At the r²SCAN+D3(BJ) level, the (10-10) face of hexagonal ZnRh2Y3Mg3 (P-62m) (12.8 Å film) (remark: doubtful) shows an electronic DOS in a window of about ±0.2 eV centered on the Fermi energy of 0.751 states/eV per atom.
At the r²SCAN+SOC level, the (001) surface of Au4Cu4Ge (I4/mmm) (3.8 Å film) (remark: doubtful) shows an electronic DOS in a window of about ±0.2 eV centered on the Fermi energy of 0.457 states/eV per atom.
At the r2SCAN meta-GGA level, orthorhombic Mo3W2Nb (Cmmm) shows an electronic DOS in a window of about ±0.2 eV centered on the Fermi energy of 0.445 states/eV per atom.
According to r²SCAN+SOC, tetragonal Ag2Ta3 (I4/mmm) has an electronic DOS in a window of about ±0.2 eV centered on the Fermi energy of 0.586 states/eV per atom.
According to r2SCAN meta-GGA, the (10-10) face of hexagonal Sn2In3NiY3 (P-62m) (13.0 Å film) has an electronic DOS in a window of about ±0.2 eV centered on the Fermi energy of 0.449 states/eV per atom.
At the DFT (PBEsol) level, the (100) face of orthorhombic Cu6Ag (Immm) (5.3 Å film) shows an electronic DOS in a window of about ±0.2 eV centered on the Fermi energy of 0.409 states/eV per atom.
At the OFR2 level, orthorhombic Ni2MgCa2 (Immm) shows an electronic DOS in a window of about ±0.2 eV centered on the Fermi energy of 0.491 states/eV per atom.
According to DFT-LDA, tetragonal SnVTi (I4/mmm) has an electronic DOS in a window of about ±0.2 eV centered on the Fermi energy of 0.708 states/eV per atom.
According to r2SCAN meta-GGA, the (110) surface of RhAg8 (I4/mmm) (12.0 Å film) has an electronic DOS in a window of about ±0.2 eV centered on the Fermi energy of 0.374 states/eV per atom.
At the r2SCAN meta-GGA level, the (010) face of orthorhombic Ni5Ge (Cmmm) (10.4 Å film) shows an electronic DOS in a window of about ±0.2 eV centered on the Fermi energy of 0.899 states/eV per atom, a spin polarization near E_F of -58.42 % and a maximum local spin moment of 0.418 Bohr magnetons.
According to r2SCAN meta-GGA, monoclinic InZnZr4 (C2/m) has an electronic DOS in a window of about ±0.2 eV centered on the Fermi energy of 0.816 states/eV per atom.
At the rVV10 level, an isolated sheet of tetragonal Ta2Se (P4/nmm) (2 layers) shows an electronic DOS in a window of about ±0.2 eV centered on the Fermi energy of 0.751 states/eV per atom.